crystal	space group	case	functional	specific surface energy [J m-2]
(11-20)-oriented rhombohedral Zr2NC surface	R-3m	8.2 Å film	PW91	3.02